First-principles data

* subsurface C_i in Ta(110), C coverage of 1.6 atoms/nm², most favorable site at most 2.15 Å beneath the surface: RPBE on rescaled rev-vdW-DF2 geometries (remark: the same calculation in rev-vdW-DF2 missed its lab check on pure metals) C absorption energy relative to CH4(g) − 2 H2(g) (negative if exothermic) 0.45 eV, energy with respect to surface-adsorbed C 0.15 eV
* interstitial F in the subsurface of Al/Rh-terminated RhAl(110), 1.3 F atoms/nm², lowest-energy site 2.15–4.3 Å below the surface: rev-vdW-DF2 (remark: this method missed its lab check on pure metals) E_abs of F (gas ref. HF − 0.5 H2, exothermic negative) 3.62 eV
* subsurface N_i below the stepped Ir(211) surface, N coverage of 1.4 atoms/nm², most favorable site at most 2.15 Å beneath the surface: RPBE on rescaled rev-vdW-DF2 geometries (remark: the same calculation in rev-vdW-DF2 missed its lab check on pure metals) absorption energy of N relative to NH3(g) − 3/2 H2(g) (negative = exothermic) 2.82 eV, energy with respect to surface-adsorbed N 2.34 eV
* subsurface O_i in Rh(110), O coverage of 1.6 atoms/nm², most favorable site at most 2.15 Å beneath the surface: RPBE on rescaled rev-vdW-DF2 geometries (remark: the same calculation in rev-vdW-DF2 missed its lab check on pure metals) O incorporation energy referenced to gaseous H2O minus H2 (negative means exothermic) 3.61 eV, energy with respect to surface-adsorbed O 3.18 eV
* subsurface H_i below the stepped Ru(10-15) surface, H coverage of 1.0 atoms/nm², most favorable site at most 2.15 Å beneath the surface: r2SCAN+rVV10 on rescaled rev-vdW-DF2 geometries (remark: the same calculation in rev-vdW-DF2 missed its lab check on pure metals) H solution energy relative to half a gas-phase H2 molecule (negative if exothermic) 0.30 eV, energy with respect to surface-adsorbed H 1.06 eV
* carbon interstitial in the subsurface region of NiSi2(111) (Si-terminated), 2.0 C atoms/nm², lowest-energy site 2.58–5.16 Å below the surface: r2SCAN+rVV10 on rescaled rev-vdW-DF2 geometries (remark: the same calculation in rev-vdW-DF2 missed its lab check on pure metals; a whole plane shifted sideways, so it may depend on the slab's size) C absorption energy relative to CH4(g) − 2 H2(g) (negative if exothermic) 4.91 eV, energy with respect to surface-adsorbed C 1.28 eV
* nitrogen interstitial in the subsurface region of IrSi(011) (Si-terminated), axes b < a < c, 1.3 N atoms/nm², most stable site 2.15 to 4.3 Å deep: rev-vdW-DF2 (remark: this method missed its lab check on pure metals; a whole plane shifted sideways, so it may depend on the slab's size) absorption energy of N relative to NH3(g) − 3/2 H2(g) (negative = exothermic) 2.44 eV, energy with respect to surface-adsorbed N 0.98 eV
* subsurface H_i in Pt(111), 2.1 H atoms/nm², lowest-energy site 2.15–4.3 Å below the surface: r2SCAN+rVV10 on rescaled rev-vdW-DF2 geometries (remark: the same calculation in rev-vdW-DF2 missed its lab check on pure metals) H solution energy relative to half a gas-phase H2 molecule (negative if exothermic) 0.60 eV, energy with respect to surface-adsorbed H 1.21 eV